Simulation summary

[r2SCAN ΔSCF] amorphous In-Ga-Zn oxide (In:Ga:Zn = 4:2:3), metal with a share of the trapped electrons at an O vacancy holding one H (charge -1; with two electrons trapped on metals) (remark: not checked against measurements; a learned potential made the glass; most sites may ionize in a larger cell; some sites include a lasting rearrangement of the glass; most sites are probably less stable than at charge +1): site-to-site variation (1σ) in the In 3d core-level shift across the 18 sites where the atom in question is In = 0.29 eV
[HSE06 on r2SCAN geometries] amorphous InGaZnO_x (In/Ga/Zn molar ratio 2/1/1), In atom (bonded to 6 O; 2.69 Å from the defect) at interstitial H (charge -1; as a hydroxyl; nearest metals Zn at 2.3 Å, In at 2.6 Å, In at 2.7 Å, In at 3.0 Å and In at 3.0 Å) (remark: such values missed their lab check, which had only other elements; a learned potential made the glass; it may ionize in a larger cell; metals trap two of the electrons, and in HSE06 such forms are almost never as stable as charge +1; the sign means little, as η is near 1): indium-115 quadrupolar coupling C_Q = -128 MHz
[r2SCAN+rVV10] Si(100)-(2×1), with one Cl on each dimer atom, reaction PCl3 → PCl2* + Cl* (opening one of the surface's Si-Si bonds), 1.18 nm² cell (remark: this method missed its lab check on barriers): reaction barrier from the adsorbed state = 2.25 eV, TS energy relative to separated reactants = 1.96 eV
[LAK on r2SCAN geometries] amorphous InGaZnO_x (In/Ga/Zn molar ratio 1/1/2), Zn atom (bonded to 4 O at 1.94 to 2.16 Å), defect-free, quenched sample 4 (remark: such values missed their lab check; a learned potential made the glass): zinc-67 quadrupolar coupling C_Q = 22.4 MHz
[ωB97M-V//ωB97X-D3(BJ)] gaseous Ga(OMe), name: methoxogallium (remark: not checked against measurements): IE_v = 9.39 eV, first adiabatic ionization energy = 8.91 eV
[RPBE//rev-vdW-DF2] reaction OH* → H* + O* on Si-terminated tetragonal MoSi2(112) precovered with 12.1 O per nm², 1.24 nm² cell (remark: not checked against measurements; the surface itself rearranges; the layer rearranges into a higher form than its reference, and a lower one may exist; the layer has a lower arrangement that the search missed; may include a further rebuilding of the surface): reaction energy relative to isolated adsorbed species, without coadsorbate interactions = 0.75 eV
[r2SCAN+rVV10] otherwise hydrogen-terminated Ge(001) 2x1 surface, reaction Si2H6(g) → SiH3* + SiH3* (dissociative adsorption) at the two atoms of one dimer (bare Ge and bare Ge), 2.56 nm² cell (remark: not checked against measurements): E_ads before reaction (negative = bound) = -0.43 eV, reaction energy from separated reactants to product = -2.11 eV
[r2SCAN+rVV10] amorphous InGaZnO4 with 6.9 OH/nm², reaction Hf(NMe2)4 → Hf(NMe2)3* + NMe2* (Hf(NMe2)4 = tetrakis(dimethylamido)hafnium), 1.16 nm² cell (remark: this method missed its lab check on barriers; a lower, reacted state exists; crowded by its periodic images; one patch of a glass that a learned potential made; the saddle may be that of another motion; the slab has a lower form): reaction barrier from the adsorbed state = 0.95 eV